RuFeIrSi (110) (space group F-43m, No. 216), 8.3 Å thin film / HSE06 / density of electronic states g(E) within roughly 0.2 eV on either side of the Fermi level: 0.354 states/eV per atom / electron spin polarization in an energy window around E$_F$: 8.76 % / max. atomic spin moment m$_s$: 3.675 Bohr magnetons
YZn$_2$Ge$_2$ (001) (space group Cmcm, No. 63), 7.9 Å thin film / HSEsol / density of electronic states g(E) within roughly 0.2 eV on either side of the Fermi level: 0.302 states/eV per atom